GGA-PBEsol run on MnVFe₁₆Pd₆ (space group #69) (remark: doubtful: the cell and its end members may not have kept one structure) finished: energy of mixing from MnFe8Pd3 and VFe8Pd3 in the Pmmm structure = 7.335 meV/atom